## Ca1 Mg1 P2 Se5 Te1 (P1)
rev-vdW-DF2 results
calculated band gap E<sub>g</sub>: 1.62 eV

## RbTl2F7 (Cmmm)
HSE06 hybrid DFT results
calculated band gap E<sub>g</sub>: 3.90 eV

## Cs1 Na1 Te1 (P4/nmm), (100)-oriented surface, 13.1 Å film
HISS results
calculated band gap E<sub>g</sub>: 2.70 eV

## Se10 Sn2 Ti2 Zr1 (C2/m), sheet, 2 layers
HISS results
calculated band gap E<sub>g</sub>: 1.08 eV

## Al4Sb3P (Imma)
DFT (PBEsol) results
calculated band gap E<sub>g</sub>: 0.67 eV

## cesium tetrabromogallate (Pnma)
HSE06 hybrid DFT results
calculated band gap E<sub>g</sub>: 4.77 eV

## Li2RuBr6 (P-31m), sheet, 1 layer
HSE06+D3(BJ) results
remark: doubtful: the cells may be in different spin or electronic states, so their differences needn't come from the stated change
calculated band gap E<sub>g</sub>: 1.47 eV

## Au2 Hg1 S1 Se3 Si1 (Cm)
HSE06 hybrid DFT results
calculated band gap E<sub>g</sub>: 1.15 eV

## Sn2GeSiO8 (Imm2)
HSEsol results
calculated band gap E<sub>g</sub>: 3.71 eV

## Ba1 Rh1 Zn2 (R3m), (11-20)-oriented surface, 8.7 Å film
HSE06 hybrid DFT results
calculated band gap E<sub>g</sub>: 0.00 eV

## HfTaMn2 (P4/mmm), (110) surface, 4.3 Å film
DFT-LDA results
calculated band gap E<sub>g</sub>: 0.00 eV

## As1 Ga3 In1 P3 (R3m), (11-20)-oriented surface, 7.9 Å film
HSE06 hybrid DFT results
calculated band gap E<sub>g</sub>: 1.87 eV

## As2 B1 Ga2 Sb1 (Imm2), (100)-oriented surface, 9.7 Å film
DFT-LDA results
calculated band gap E<sub>g</sub>: 0.86 eV

## CaLaCo4P4 (P4/mmm)
HSEsol results
calculated band gap E<sub>g</sub>: 0.00 eV

## RbScS2 (R-3m)
HISS results
calculated band gap E<sub>g</sub>: 3.30 eV

## Ir1 P1 Te1 (Pca2<sub>1</sub>)
GW (G0W0@r2SCAN) results
calculated band gap E<sub>g</sub>: 1.02 eV